First-principles data

Crystal  Space group  System  Theory  Remark  Work function [eV]  experiment
4H-Ag  -  (0001)-oriented surface, film thickness 7.0 Å  DFT (LDA)  doubtful: the k-mesh, or the interpolation on it, may be too coarse  4.97  Ag (Fm-3m): work function 4.26 eV (pure bulk)
Cu$_2$SrAs$_2$  I4/mmm, #139  (100)-oriented surface, film thickness 6.2 Å  DFT-PBEsol  -  3.87  -
hcp Ir  P63/mmc  (10-10) surface, 9.5 Å film  r2SCAN+rVV10  -  5.66  Ir (Fm-3m): work function 5.27 eV (thermionic)
MoP  -  slab cut parallel to the (10$\bar{1}$0) plane, about 8 Å thick, with arsenic in place of the outermost phosphorus  DFT-PBE  -  4.63  -
MoLiC$_2$  R$\bar{3}$m, #166  (11$\bar{2}$0)-oriented surface, film thickness 6.1 Å  DFT (LDA)  -  4.85  -
RuWO$_4$  Cmmm, #65  (100)-oriented surface, film thickness 10.1 Å  DFT-PBEsol  -  5.61  -
FeB-type TiSi  Pnma, #62  (001)-oriented surface, film thickness 5.0 Å  DFT-PBEsol  -  4.36  -
RhFe  -  slab cut parallel to the (110) plane, about 10 Å thick, with indium in place of the outermost iron  DFT-PBE  -  4.30  -
Sn$_2$TaS$_5$Se  -  free-standing 2D crystal  DFT-PBEsol  -  5.72  -
ordered Sn$_{0.5}$Ge$_{0.5}$Bi$_2$Se$_4$  Cm, #8  free-standing 2D crystal, 1-layer-thick film  rev-vdW-DF2  doubtful  5.78  -
CrNaSe$_2$  R$\bar{3}$m, #166  (11$\bar{2}$0)-oriented surface, film thickness 7.4 Å  DFT-PBEsol  -  4.07  -
FeB-type ZrGe  -  (010)-oriented surface, film thickness 7.9 Å  DFT (LDA)  -  3.79  -
MnP-type PdSi  Pnma  (001) surface, 9.1 Å film  DFT-PBE  -  4.63  -
MnSb  P6$_3$/mmc, #194  (11$\bar{2}$0)-oriented surface, film thickness 8.0 Å  DFT-PBEsol  -  4.35  -
TaNiAl2  I-4m2  (100) surface, 3.7 Å film  DFT (LDA)  -  4.20  -
δ′-NbN  -  (10$\bar{1}$0)-oriented surface, film thickness 5.1 Å  DFT-PBEsol  -  3.60  NbN (phase not stated): work function 3.92 eV
ordered W$_{0.2}$Mo$_{0.8}$  Fmmm, #69  (010)-oriented surface, film thickness 6.7 Å  DFT-PBEsol  -  4.85  -
PtVSe2Te2  Cm, #8  two-dimensional crystal, 1 layer thick  vdW-DF-cx  -  4.61  -
BiMn  P6$_3$/mmc, #194  (11$\bar{2}$0)-oriented surface, film thickness 4.2 Å  DFT (LDA)  -  4.39  -
RuMo$_2$TiN$_2$  Imm2, #44  (100)-oriented surface, film thickness 8.3 Å  r2SCAN+rVV10  -  4.05  -
D019 WCo3  P63/mmc  (0001) surface, 6.1 Å film  DFT-PBE  -  4.76  -
VSe  P6$_3$/mmc, #194  (11$\bar{2}$0)-oriented surface, film thickness 5.5 Å  PW91  not the ground state  4.38  -
L12 LaPd3  Pm-3m  (111) surface, 4.9 Å film  DFT-r2SCAN  -  3.25  -
Co$_2$B  -  slab cut parallel to the (101) plane, about 8 Å thick, with phosphorus in place of the outermost boron  optB88-vdW  -  4.87  -